* monoclinic ZrO2 (P21/c), vacancy of O, charge 0, on the O site with 4 Zr at 2.15 to 2.27 Å, atom: Zr with 6 O at 2.05 to 2.26 Å, 2.2 Å from the defect: r²SCAN ΔSCF (remark: such values missed their lab check, which had only other elements) Zr 3d core-level shift relative to the perfect crystal -0.97 eV, initial-state contribution to the Zr 3d core-level shift relative to the perfect crystal -0.43 eV, final-state relaxation contribution to the Zr 3d BE shift from the perfect-lattice value -0.54 eV